Simulation summary

* niobium indium carbide MAX phase: r2SCAN mean density of states in a window of roughly ±0.2 eV centred on E_F 0.428 states/eV per atom
* HfVNb2N4 (P2/m), -0.8% biaxial strain parallel to (100): LDA mean density of states in a window of roughly ±0.2 eV centred on E_F 0.535 states/eV per atom, energy relative to the unstrained structure 1.962 meV per atom, mean in-plane stress σ_∥ (positive = tensile) -3.666 GPa
* Zr3ScN (Cmcm): PBE mean density of states in a window of roughly ±0.2 eV centred on E_F 0.654 states/eV per atom
* SbVSe4, 2D sheet, uniaxially strained in-plane by -0.8%, normal to a shortest lattice vector: LDA mean density of states in a window of roughly ±0.2 eV centred on E_F 0.481 states/eV per atom, largest on-site spin moment 0.000 μ_B, energy relative to the unstrained structure 0.253 meV per atom, uniaxial stress as force per unit width (positive for tension) -0.525 N/m
* TiMoCo3Al3 (R-3m): r2SCAN mean density of states in a window of roughly ±0.2 eV centred on E_F 0.677 states/eV per atom, degree of spin polarisation around E_F -25.80 %, largest on-site spin moment 1.636 μ_B
* Sn2PbSi (R3m), on the lattice of Sn2GeSi: TPSS mean density of states in a window of roughly ±0.2 eV centred on E_F 0.142 states/eV per atom
* Al4AsSb3 (Cmmm), at 4 GPa: LDA mean density of states in a window of roughly ±0.2 eV centred on E_F 0.430 states/eV per atom
* HoCoCd2Ga3 (P-4m2), +3% biaxial strain parallel to (001): PBE mean density of states in a window of roughly ±0.2 eV centred on E_F 1.081 states/eV per atom, degree of spin polarisation around E_F -55.80 %, largest on-site spin moment 3.505 μ_B, energy relative to the unstrained structure 16.94 meV per atom, mean in-plane stress σ_∥ (positive = tensile) 2.655 GPa
* RuNbN2 (R-3m): PBEsol mean density of states in a window of roughly ±0.2 eV centred on E_F 0.411 states/eV per atom, average band velocity magnitude at E_F 5.695 10⁵ m/s
* Fe2Pt (R32), lattice fixed to that of Ru2Pt: optB86b-vdW mean density of states in a window of roughly ±0.2 eV centred on E_F 1.161 states/eV per atom, degree of spin polarisation around E_F -68.51 %, largest on-site spin moment 2.767 μ_B
* HfVN2 (P4/mmm): PBEsol mean density of states in a window of roughly ±0.2 eV centred on E_F 0.722 states/eV per atom, average band velocity magnitude at E_F 4.298 10⁵ m/s, G_H 167.9 GPa, polycrystalline Young's modulus (Hill) 418.1 GPa, elastic tensor component C11 504.6 GPa, elastic tensor component C12 228.8 GPa
* TiSe2 (P42/nmc): GFN1-xTB (tight binding) (remark: doubtful) mean density of states in a window of roughly ±0.2 eV centred on E_F 1.918 states/eV per atom
* ilmenite TiFeO3, uniaxial [0001] strain of +2%: PBE mean density of states in a window of roughly ±0.2 eV centred on E_F 0.418 states/eV per atom, degree of spin polarisation around E_F -100 %, largest on-site spin moment 3.498 μ_B; vs lab value: unstrained TiFeO3 (R-3): ordered moment 4 μB (for Fe, approximate, neutron diffraction)
* Co2PtMn (Pmmm): LAK (remark: not the ground state) mean density of states in a window of roughly ±0.2 eV centred on E_F 0.898 states/eV per atom, average band velocity magnitude at E_F 2.812 10⁵ m/s, degree of spin polarisation around E_F -64.36 %, largest on-site spin moment 3.362 μ_B
* Hf2NbMoSi4 (Pmmm): PBE mean density of states in a window of roughly ±0.2 eV centred on E_F 0.636 states/eV per atom
* CaTl2C2 (P-3m1): LDA (remark: doubtful) mean density of states in a window of roughly ±0.2 eV centred on E_F 0.033 states/eV per atom
* NbNH (Pmn21), on the lattice of NbNF: TPSS mean density of states in a window of roughly ±0.2 eV centred on E_F 0.267 states/eV per atom
* TaNbRu5Co (Immm): PBE mean density of states in a window of roughly ±0.2 eV centred on E_F 1.157 states/eV per atom, G_H 124.0 GPa, polycrystalline Young's modulus (Hill) 322.2 GPa, Poisson's ratio (Voigt–Reuss–Hill average) 0.298, polycrystalline longitudinal elastic wave velocity v_l 5.976 km s⁻¹, polycrystalline transverse sound velocity 3.202 km s⁻¹
* NbW2S6, sheet, +2.4% uniaxial strain along a shortest lattice vector: PBE mean density of states in a window of roughly ±0.2 eV centred on E_F 0.309 states/eV per atom, energy relative to the unstrained structure 6.455 meV per atom, uniaxial stress as force per unit width (positive for tension) 2.776 N/m
* ordered Ba0.5Sr0.5RuO3 (Imm2): AM05 mean density of states in a window of roughly ±0.2 eV centred on E_F 0.752 states/eV per atom, degree of spin polarisation around E_F 0.69 %, largest on-site spin moment 0.757 μ_B
* Co2PdNi2 (R-3m), +1% biaxial strain parallel to (0001): PBE mean density of states in a window of roughly ±0.2 eV centred on E_F 1.246 states/eV per atom, degree of spin polarisation around E_F -74.59 %, largest on-site spin moment 1.799 μ_B
* CSi7 (Amm2): PBEsol mean density of states in a window of roughly ±0.2 eV centred on E_F 0.110 states/eV per atom
* GaAsS2Se2 (Pm): LDA mean density of states in a window of roughly ±0.2 eV centred on E_F 0.512 states/eV per atom
* Ti2Mo2CN3 (Imm2): r2SCAN mean density of states in a window of roughly ±0.2 eV centred on E_F 0.347 states/eV per atom